According to transition-state theory on r2SCAN+rVV10 (no better than guessing on published processes), the initial uptake of HfCl4 after the inhibitor butanal (100 Pa; a layer with a one-molecule gap in each cell wherever it stays) on clean Ru(0001) surface versus an a-HfO2 surface with 6.7 OH groups per nm² (precursor partial pressure 10 Pa) (remark: this method missed its lab check on sticking probabilities; first steps on ideal surfaces, not a film's selectivity; one patch of a glass that a learned potential made; this approach missed its lab check on selectivity; uptake on HfO2 is rough; uptake on Ru(0001) may be too high) has a log10 of the uptake rate on Ru(0001) over that on HfO2 (150 °C) of 0.0, a log10 of the uptake rate on Ru(0001) over that on HfO2 (250 °C) of 0.0 and a log10 of the uptake rate on Ru(0001) over that on HfO2 (350 °C) of 0.0.